Within a learned potential (on structures that it relaxed and DFT didn't), ZnLi4TeO6 in #12 (ion: O, by: vacancy, directions: 1) is found to have an activation energy for oxygen migration by the vacancy mechanism along the most favourable path, from a machine-learned interatomic potential of 2.24 eV.